Computed values

Compound, Space group, Case, Theory, Remark, Result
MgO, Fm-3m, "boron–hydrogen complex (B_Mg–H_i), charge +1, spin 1/2, about Cs symmetry, nucleus: O with 1 B at 1.47 Å and 4 Mg at 2.12 to 2.24 Å, 1.47 Å from the atom with the most spin", r2SCAN on HSE06 geometries, this charge is never the stable one, e²qQ/h for ¹⁷O -4.36 MHz; atomic spin population (Voronoi partitioning) 0.029 electrons
alpha-Al2O3, -, "silver dopant on an aluminum site (Ag_Al), charge +1, spin 1/2, about C1 symmetry, nucleus: O with 3 Al at 1.91 to 2.06 Å and 1 Ag at 2.00 Å, 2.0 Å from the atom with the most spin", r2SCAN on HSE06 geometries, -, e²qQ/h for ¹⁷O -6.58 MHz; atomic spin population (Voronoi partitioning) 0.031 electrons
monoclinic HfO2, P21/c, "indium–yttrium complex (In_Hf–Y_Hf), charge -1, spin 1/2, about C1 symmetry, nucleus: O with 4 Hf at 2.14 to 2.26 Å, 2.69 Å from the atom with the most spin", r2SCAN on HSE06 geometries, this charge is never the stable one, e²qQ/h for ¹⁷O 0.71 MHz; atomic spin population (Voronoi partitioning) 0.030 electrons
β-Ga2O3, -, "silver dopant on a gallium site (Ag_Ga), charge +1, spin 1/2, on the Ga site with 6 O at a mean 2.00 Å, about C1 symmetry, nucleus: O with 3 Ga at 1.92 to 2.13 Å and 1 Ag at 2.04 Å, 2.7 Å from the atom with the most spin", r2SCAN on HSE06 geometries, -, e²qQ/h for ¹⁷O -5.07 MHz; atomic spin population (Voronoi partitioning) 0.040 electrons
ZrHfO4, Pc, "tungsten–hydrogen complex (W_Hf–H_i), polar orthorhombic phase, Hf and Zr in alternate (001) planes, charge 0, spin 1/2, about C1 symmetry, nucleus: O with 1 W at 2.12 Å, 2 Zr at 2.16 to 2.30 Å and 1 Hf at 2.26 Å, 2.12 Å from the atom with the most spin", r2SCAN on HSE06 geometries, "the sign means little, as η is near 1", e²qQ/h for ¹⁷O -1.80 MHz
cubic Y2O3, -, "germanium–nitrogen complex (Ge_Y–N_O), charge -1, spin 1/2, on the Y site with 6 O at a mean 2.28 Å, about C1 symmetry, nucleus: O with 1 Ge at 1.95 Å and 3 Y at 2.31 to 2.48 Å, 1.95 Å from the atom with the most spin", r2SCAN on HSE06 geometries, this charge is never the stable one, e²qQ/h for ¹⁷O -4.92 MHz; atomic spin population (Voronoi partitioning) 0.101 electrons
m-ZrO2, -, "scandium–titanium complex (Sc_Zr–Ti_Zr), charge 0, spin 1/2, about C1 symmetry, nucleus: O with 3 Zr at 2.06 to 2.23 Å, 2.59 Å from the atom with the most spin", r2SCAN on HSE06 geometries, "a lower, rearranged state exists", e²qQ/h for ¹⁷O -2.20 MHz; atomic spin population (Voronoi partitioning) 0.114 electrons
2H-AlN, -, "oxygen–zirconium complex (O_N–Zr_Al), charge -1, spin 1/2, about Cs symmetry, nucleus: O with 3 Al at 1.78 to 1.96 Å and 1 Zr at 2.11 Å, part of the defect, 2.11 Å from the atom with the most spin", PBEsol on HSE06 geometries, "the sign means little, as η is near 1", e²qQ/h for ¹⁷O -2.34 MHz
argutite (GeO2), -, "zinc dopant on a germanium site (Zn_Ge), charge 0, spin 1, about Cs symmetry, nucleus: O with 2 Ge at 1.81 to 1.83 Å and 1 Zn at 1.95 Å, 4.04 Å from the atom with the most spin", r2SCAN on HSE06 geometries, -, e²qQ/h for ¹⁷O 7.32 MHz; atomic spin population (Voronoi partitioning) 0.111 electrons
rutile (TiO2), -, "rhodium dopant on a titanium site (Rh_Ti), charge +2, spin 3/2, about C2 symmetry, nucleus: O with 3 Ti at 1.94 to 1.99 Å, 3.44 Å from the atom with the most spin, mean of 2 alike", DD-PBE0 on HSE06 geometries, "the ground state is unsure; the sign means little, as η is near 1", e²qQ/h for ¹⁷O -1.27 MHz
HfSiO4, I41/amd, "manganese dopant on a hafnium site (Mn_Hf), charge -1, spin 2, about C2v symmetry, nucleus: O with 1 Si at 1.64 Å, 1 Mn at 1.97 Å and 1 Hf at 2.28 Å, 1.97 Å from the atom with the most spin, mean of 2 alike", DD-PBE0 on HSE06 geometries, "the sign means little, as η is near 1", e²qQ/h for ¹⁷O -4.58 MHz
wurtzite ZnO, P63mc, "rhenium dopant on a zinc site (Re_Zn), charge +2, spin 3/2, about Cs symmetry, nucleus: O with 1 Re at 1.92 Å and 3 Zn at 2.03 to 2.15 Å, 1.92 Å from the atom with the most spin", r2SCAN on HSE06 geometries, -, e²qQ/h for ¹⁷O 2.65 MHz; atomic spin population (Voronoi partitioning) 0.125 electrons
hexagonal La2O3, P-3m1, "Ge on La's site next to interstitial H, charge +1, spin 1/2, about Cs symmetry, nucleus: O with 1 Ge at 1.93 Å and 3 La at 2.53 to 2.58 Å, 1.93 Å from the atom with the most spin, mean of 2 alike", r2SCAN on HSE06 geometries, this charge is never the stable one, e²qQ/h for ¹⁷O -4.53 MHz; atomic spin population (Voronoi partitioning) 0.145 electrons